| crystal | system | functional | remark | result |
|---|---|---|---|---|
| amorphous indium-zinc oxide (5:1 In:Zn) | O atom (bonded to 3 In; 3.35 Å from the defect) at an O vacancy (charge 0; the missing O was bonded to 4 In; nearest metals In at 2.1 Å, In at 2.2 Å, In at 2.6 Å, In at 2.7 Å and Zn at 3.3 Å) | r2SCAN | such values missed their lab check; a learned potential made the glass; the structure isn't a minimum in HSE06 | quadrupole coupling C_Q of ¹⁷O 4.05 MHz; field-gradient asymmetry η 0.17 |
| amorphous In2O3 | O atom (bonded to 4 In; 3.24 Å from the defect) at an O vacancy holding one H (charge +1; as H on metal; the missing O was bonded to 3 In; nearest metals In at 1.9 Å, In at 2.0 Å, In at 2.9 Å, In at 3.6 Å and In at 3.7 Å) | HSE06 on r2SCAN geometries | such values missed their lab check; a learned potential made the glass; the sign means little, as η is near 1 | quadrupole coupling C_Q of ¹⁷O 1.33 MHz |
| a-In–Ga–Zn–O with cation ratio In:Ga:Zn = 2:1:2 | O atom (bonded to 2 In and 2 Zn; 3.53 Å from the defect) at an O vacancy (charge 0; the missing O was bonded to 3 In and 1 Ga; nearest metals Ga at 1.6 Å, In at 1.9 Å, In at 2.4 Å, In at 2.4 Å and Ga at 3.5 Å) | LAK on r2SCAN geometries | such values missed their lab check; a learned potential made the glass | quadrupole coupling C_Q of ¹⁷O 2.09 MHz |
| a-In–Ga–Zn–O with cation ratio In:Ga:Zn = 2:1:1 | O atom (neighbours In at 2.06 Å (which has 5 O), In at 2.13 Å (4 O), In at 2.25 Å (6 O), In at 2.38 Å (5 O); 2.56 Å from the defect) at interstitial H (charge -1; as H on metal; nearest metals In at 1.9 Å, In at 2.0 Å, Ga at 3.2 Å, Ga at 3.3 Å and In at 3.3 Å) | HSE06 on r2SCAN geometries | such values missed their lab check; a learned potential made the glass; usually not the lowest form at this charge | quadrupole coupling C_Q of ¹⁷O 1.58 MHz; field-gradient asymmetry η 0.17 |
| amorphous In-Ga-Zn oxide (In:Ga:Zn = 3:1:1) | O atom (bonded to 3 In and 1 Ga; 3.15 Å from the defect) at an O vacancy (charge +2; the missing O was bonded to 2 In and 1 Ga; nearest metals Ga at 1.9 Å, In at 2.2 Å, In at 2.2 Å, In at 3.4 Å and In at 3.8 Å) | LAK on r2SCAN geometries | such values missed their lab check; a learned potential made the glass; includes a lasting rearrangement of the glass | quadrupole coupling C_Q of ¹⁷O -3.58 MHz |
| underdense amorphous InGaZnO4 of density 5.53 g/cm³ | O atom (bonded to 1 In, 1 Ga and 1 Zn; 3.84 Å from the defect) at an O vacancy holding two H (charge +2; as one H on metal and a hydroxyl; the missing O was bonded to 1 In, 1 Ga and 1 Zn; nearest metals Zn at 1.9 Å, In at 2.1 Å, Ga at 2.7 Å, Zn at 3.4 Å and Zn at 3.4 Å) | r2SCAN | such values missed their lab check; a learned potential made the glass; the sign means little, as η is near 1 | quadrupole coupling C_Q of ¹⁷O 4.58 MHz; field-gradient asymmetry η 0.96 |
| amorphous gallium-zinc oxide (1:2 Ga:Zn) | O atom (bonded to 2 Ga and 2 Zn; 3.21 Å from the defect) at an O vacancy (charge +2; the missing O was bonded to 2 Ga and 2 Zn; nearest metals Ga at 2.1 Å, Zn at 2.4 Å, Zn at 2.8 Å, Ga at 3.0 Å and Zn at 3.4 Å) | r2SCAN | such values missed their lab check; a learned potential made the glass; includes a lasting rearrangement of the glass | quadrupole coupling C_Q of ¹⁷O -4.27 MHz; field-gradient asymmetry η 0.70 |
| a-In–Ga–Zn–O with cation ratio In:Ga:Zn = 4:2:3 | O atom (bonded to 2 In and 1 Zn; 3.27 Å from the defect) at interstitial H (charge +1; as a hydroxyl; nearest metals Zn at 2.4 Å, In at 2.4 Å, In at 2.7 Å, In at 2.8 Å and In at 3.0 Å) | HSE06 on r2SCAN geometries | such values missed their lab check; a learned potential made the glass | quadrupole coupling C_Q of ¹⁷O 5.14 MHz |
| amorphous indium-gallium oxide (1:2 In:Ga) | O atom (bonded to 3 Ga; 3.30 Å from the defect) at interstitial H (charge +1; as a hydroxyl; nearest metals Ga at 2.5 Å, Ga at 2.5 Å, Ga at 2.7 Å, Ga at 3.3 Å and Ga at 3.5 Å) | r2SCAN | such values missed their lab check; a learned potential made the glass | quadrupole coupling C_Q of ¹⁷O -6.10 MHz; field-gradient asymmetry η 0.78 |
| a-In–Ga–Zn–O with cation ratio In:Ga:Zn = 4:1:1 | O atom (bonded to 2 In and 1 Ga at 1.89 to 2.13 Å), defect-free, quenched sample 1 | r2SCAN with semicore states | such values missed their lab check; a learned potential made the glass | quadrupole coupling C_Q of ¹⁷O 5.74 MHz |
| amorphous In-Ga-Zn oxide (In:Ga:Zn = 1:4:1) | O atom (bonded to 1 In and 2 Ga at 1.83 to 2.16 Å) (the higher in coupling of 2 such), defect-free, quenched sample 1 | r2SCAN with semicore states | such values missed their lab check; a learned potential made the glass | quadrupole coupling C_Q of ¹⁷O 5.42 MHz |
| amorphous indium-gallium oxide (1:5 In:Ga) | O atom (bonded to 3 Ga; 2.83 Å from the defect) at an O vacancy holding one H (charge -1; as H on metal; the missing O was bonded to 1 In and 2 Ga; nearest metals Ga at 1.9 Å, In at 2.0 Å, Ga at 2.4 Å, Ga at 3.4 Å and Ga at 3.6 Å) | HSE06 on r2SCAN geometries | such values missed their lab check; a learned potential made the glass; metals trap two of the electrons, and in HSE06 such forms are almost never as stable as charge +1 | quadrupole coupling C_Q of ¹⁷O 5.88 MHz |